Computed values

Within r2SCAN meta-GGA, Sr2Rh3Sn5 in Ibam is found to have a density of states at the Fermi level with spin-orbit coupling of 0.59 per eV per atom.
Mn₃Ni₃Sn₂ in R3m, no. 160 was studied in r2SCAN meta-GGA, where its density of states at the Fermi level with spin-orbit coupling equals 0.46 per eV per atom.
La2Pt6As in C2/m was studied in r2SCAN meta-GGA, where its density of states at the Fermi level with spin-orbit coupling equals 0.40 per eV per atom.
Within r2SCAN meta-GGA, La₂NbIr₄Ge₃ in P4̄m2, no. 115 is found to have a density of states at the Fermi level with spin-orbit coupling of 0.64 per eV per atom.